First-principles data

[SevenNet-0 (machine-learned potential)] SrBaGe4 (space group P2/m): compression modulus = 41 GPa